1. reaction 3/4 WSi2(s) + WCl6(g) → 7/4 W(s) + 3/2 SiCl4(g): optB88-vdW//rev-vdW-DF2 (remark: this method missed its lab check, putting depositions too far uphill) reaction energy from total electronic energies -2.51 eV, reaction free energy ΔG(T = 200 °C, pi = 1 bar for each gas) -2.92 eV, reaction free energy ΔG(T = 300 °C, pi = 1 bar for each gas) -3.01 eV, reaction free energy ΔG(T = 400 °C, pi = 1 bar for each gas) -3.09 eV
2. w-Al0.83Sc0.17N:In with In at 12.5% of cation sites, stress-free, one quasi-random Al34Sc8In6N48 cell, single domain: r²SCAN+rVV10 (remark: this method missed its lab check) piezoelectric charge coefficient (d33) 9.9 pm/V, piezoelectric charge coefficient (d31) -4.0 pm/V, piezoelectric charge coefficient (d15) -3.4 pm/V, clamped-film piezoelectric coefficient d33,f along c 6.40 pm/V
3. additional lithium atom in the amorphous Ta36Si14N50 matrix, relaxed from the largest voids, mean over sites: r2SCAN meta-GGA (remark: a learned potential made the glass) net Bader charge on Li at the saddle point of the lowest-barrier jump 0.85 e, Li Bader volume in the transition state for the lowest-barrier migration hop 2.8 Å^3, Li magnetic moment at the saddle point of the easiest hop 0.0 μB, shortest interatomic distance to Li at the saddle point of the minimum-barrier jump 1.83 Å
4. rutile SnO2 (space group P4_2/mnm, tetragonal), silver substituting for tin (Ag_Sn), charge +1: r2SCAN meta-GGA mean QTAIM charge q(O) of 6 atoms 2.0 Å from the centre of the defect -1.05 e, mean QTAIM charge q(Sn) of 2 atoms 3.2 Å from the centre of the defect 2.58 e, mean QTAIM charge q(O) of 4 atoms 3.6 Å from the centre of the defect -1.28 e, mean QTAIM charge q(Sn) of 3 atoms 3.7 Å from the centre of the defect 2.58 e, mean QTAIM charge q(O) of 2 atoms 4.6 Å from the centre of the defect -1.26 e
5. indium zinc oxide (amorphous, 2 In per 1 Zn), Zn atom (bonded to 5 O; 3.26 Å from the defect) at an O vacancy holding two H (charge +2; as one H on metal and a hydroxyl; the missing O was bonded to 2 In and 2 Zn; nearest metals In at 2.0 Å, Zn at 2.1 Å, In at 2.7 Å, Zn at 3.3 Å and Zn at 3.4 Å): r2SCAN meta-GGA (remark: not checked against measurements; a learned potential made the glass; without the cell's charged background, about 0.2 eV higher per unit of positive charge; with the core hole its sign may differ) initial-state chemical shift of the Zn 1s binding energy from its mean in the defect-free film -0.30 eV, initial-state Zn 1s core-level binding energy shift relative to the same atom in the defect-free structure 0.17 eV
6. a-SiO2 with a surface OH coverage of 4.1 per nm², reaction Mo(PhEt)2 → Mo(PhEt)* + PhEt (Mo(PhEt)2 = bis(ethylbenzene)molybdenum), 1.45 nm² cell, gas at 10 Pa: transition-state theory on optB88-vdW//r²SCAN+rVV10 (remark: r2SCAN+rVV10 missed its lab check on sticking probabilities; a lower path may exist; from a constrained structure, not a true saddle; one patch of a glass that a learned potential made; the slab has a lower form; with estimated vibrations) log10 of the surface reaction rate constant relative to the adsorbed state, k in s⁻¹, T = 250 °C -9.0
7. beta-Si3N4, gold substituting for silicon (Au_Si), charge +1, spin 1, about C1 symmetry, nucleus: N with 2 Si at 1.76 to 1.77 Å and 1 Au at 1.94 Å, with the most spin: PBEsol on HSE06 geometries (remark: the sign means little, as η is near 1) ¹⁴N nuclear quadrupole coupling constant -1.42 MHz
8. NbSi2 (space group P6222), antisite disorder, long-range order parameter 0.76, where 1 is ordered and 0 random: DFT (PBEsol) typical Nb–Nb nearest-neighbor distance 3.03 Å, typical separation of Nb from its nearest Si neighbour 2.59 Å, typical Si–Si nearest-neighbor distance 2.53 Å
9. slab model of the tetragonal HfO2 (112) surface (P42/nmc, free-standing, 6 cation layers), indexed on a 3.6 × 3.6 × 5.2 Å cell, bare, held to its symmetry: r²SCAN on r²SCAN+rVV10 geometries (remark: not checked against measurements) energy of the parent bulk crystal relative to the bulk monoclinic (P21/c) phase 147.5 meV per cation
10. CHCHCCHCHC* + O* → CCHCHCCHC* + OH* step on the (10-11) surface of Ru: r²SCAN+rVV10//rev-vdW-DF2 (remark: the same calculation in rev-vdW-DF2 missed its lab check) activation energy Ea (reference: reactants adsorbed separately) 1.61 eV
11. Pt2Si (space group I4/mmm, tetragonal), Pt-Si divacancy: r²SCAN + transition-state theory with r²SCAN vibrations (remark: this method missed its lab check on diffusion in compounds; a lower path may exist) base-10 logarithm of the c-axis defect diffusivity in cm²/s at 300 °C -13.9
12. bare α-Al2O3(0001), ordered monolayer of the phosphonic acid C11H25O4P (R-PO(OH)2 → RPO3H* + H*, R = 11-hydroxyundecyl, H* on a surface anion), 3.41 molecules per nm², 2 per cell: r²SCAN+rVV10 on rev-vdW-DF2 geometries (remark: not checked against measurements; protons moved, so the layer isn't quite the equation's product; includes a rearrangement of the surface) SAM formation energy per molecule vs the unfunctionalized surface and gas-phase precursor (negative if exothermic) -4.65 eV
13. zinc-blende SiC, complex formed by a vacancy on the silicon sublattice and a vacancy on the carbon sublattice (V_Si–V_C), 3C polytype, charge 0, spin 1, about C3v symmetry, nucleus: Si with 4 C at 1.88 to 1.89 Å, 4.65 Å from the atom with the most spin, mean of 3 alike: PBEsol on HSE06 geometries spin-up minus spin-down electron count in the atom's Voronoi cell 0.004 electrons
14. reaction Ni(tmeda)Cl2(g) + 5/2 AlH(CH3)2(g) → NiAl(s) + 5/6 Al(CH3)3(g) + 2/3 AlCl3(g) + tmeda(g) + 5/2 CH4(g), tmeda: tetramethylethylenediamine: rev-vdW-DF2 (remark: this method missed its lab check, putting depositions too far uphill) reaction energy from total electronic energies -5.47 eV, reaction free energy ΔG(T = 200 °C, pi = 1 bar for each gas) -5.97 eV, reaction free energy ΔG(T = 300 °C, pi = 1 bar for each gas) -6.10 eV, reaction free energy ΔG(T = 400 °C, pi = 1 bar for each gas) -6.23 eV
15. m-ZrO2, magnesium substituting for zirconium (Mg_Zr), charge -2, no free-carrier scattering, 1e20 defects/cm³: r²SCAN + T-matrix and Boltzmann transport (remark: this method missed its lab check on dopants that give free carriers; the host's anharmonic force constants fit less well than usual) mean phonon-defect scattering rate at 1.5 THz (mass perturbation only) 0.25 ns⁻¹, mean phonon-defect scattering rate at 2 THz (mass perturbation only) 0.75 ns⁻¹, mean phonon-defect scattering rate at 3 THz (mass perturbation only) 4.1 ns⁻¹, mean phonon-defect scattering rate at 4 THz (mass perturbation only) 12 ns⁻¹, mean phonon-defect scattering rate at 6 THz (mass perturbation only) 55 ns⁻¹, mean phonon-defect scattering rate at 8 THz (mass perturbation only) 53 ns⁻¹
16. CH4 adsorbed on a bare NiSi(010) slab, Pnma convention with the shortest lattice constant along b, coverage 0.89 per nm², intact: vdW-DF2 (remark: not checked against measurements; the thin slab distorts; the surface is metastable, as it has a lower form) adsorption energy, defined as E(adsorbate/surface) − E(surface) − E(free adsorbate) -0.13 eV
17. F/TiN(111) (1 ML, adsorbed at the next-layer N sites), H2 adsorbed, 0.93 nm² cell: transition-state theory on r²SCAN+rVV10 (remark: not checked against measurements) log10 of the pre-exponential factor for molecular desorption in s⁻¹ at 250 °C 11.3, log10 of the first-order rate constant for molecular desorption in s⁻¹ at 150 °C 11.9, log10 of the first-order rate constant for molecular desorption in s⁻¹ at 250 °C 11.8, log10 of the first-order rate constant for molecular desorption in s⁻¹ at 350 °C 11.7, log10 of the first-order rate constant for molecular desorption in s⁻¹ at 450 °C 11.6
18. near-interface oxygen vacancy in a-Al2O3/a-InGaZn4O7, 1.3 Å into the amorphous Al2O3 from interface 2, total charge +1, reaction: H in the O vacancy → the vacancy + H on a nearby anion: r²SCAN + harmonic transition-state theory (remark: one path at one site in one model; the products have a lower arrangement; only H's modes are counted; no tunnelling; not checked against measurements) ratio of reverse rate constants for H and D, kr(H)/kr(D), at 125 °C 3.9, ratio of reverse rate constants for H and D, kr(H)/kr(D), at 400 °C 2.3
19. Al_Ga point defect close to the interface of amorphous HfO2 on amorphous InGaZnO4, 6.4 Å into the amorphous InGaZnO4 from interface 1: HISS (remark: one site in one model; shallow levels aren't counted) stable charge state across the a-InGaZnO4 band gap 0.00 e
20. gas-phase negative ion formation via e⁻ + PtO3 → PtO2 + O⁻: CCSD(T)//ωB97X-D3(BJ) (remark: not checked against measurements; some of this molecule's thresholds have a large triples correction) thermochemical threshold at 0 K 0.64 eV
21. diamond-cubic Ge (space group Fd-3m), Si on Ge's site next to Sn on Ge's site, at the measured lattice, charge 0, atom: Si with 3 Ge at 2.39 Å and 1 Sn at 2.55 Å, part of the defect: PBEsol ΔSCF on r²SCAN geometries (remark: such values missed their lab check; one k-point can split like atoms by about 0.3 eV; the frozen core may make Si's shifts 10 to 20% too large) Si 2p core-level binding energy shift relative to substitutional Si on the Ge site in charge state 0 -0.13 eV
22. adlayer of dmap on Al-terminated θ-CuAl2(001), 1.46 nm² cell, dmap: 1-dimethylamino-2-propoxide: RPBE//rev-vdW-DF2 (remark: not checked against measurements; the surface itself rearranges; may be far too high, as forms that rebuild the surface were set aside) average formation energy ΔE_form per adsorbed species at 4.8 adsorbates/nm², with gaseous CH4, H2O, NH3 and H2 as references 6.27 eV
23. clean Si(100) surface in the p(2×2) buckled-dimer reconstruction, etch step (*Si)2(*SiBr)SiBr → the surface without it + SiBr2(g) (SiBr2 leaving, with its neighbour's Br; once the site has reacted with 1 Br2), 1.18 nm² cell: r²SCAN+rVV10 (remark: for the first to leave a perfect terrace) zero-point vibrational energy correction to the reaction energy, final state the separated products -0.12 eV
24. reaction ScCl3(PH3)⁺(g) → ScCl3(g) + PH3⁺(g): ωB97M-V//ωB97X-D3(BJ) (remark: not checked against measurements) E_diss at 0 K 0.69 eV